Simulation summary

crystal & symmetry & system & theory & result \\
\hline
VSnSe4 & P2/m & -3% uniaxial strain along [010] & PBE+rVV10L & magnetization M 0.00 Bohr magnetons per atom \\
CaMgTi2O6 & Imm2 & - & DFT (PBEsol) & formation energy per atom -3.11 eV/atom \\
TiGeSi$_2$O$_8$ & P3m1 & at 10 GPa & DFT-LDA & electron effective mass 4.23 m_e \\
InScAsCl & R3m & - & DFT-LDA & electron effective mass 1.15 m_e \\